Q: What does HSE06@PBE give for the (100) facet of GaAl2P3 in #119 (3.9 Å film)?
A: The computed band gap is 3.02 eV.

Q: What does HSE06 give for the (11-20) facet of Al2NP in #160 (8.6 Å film)?
A: The computed band gap is 1.42 eV.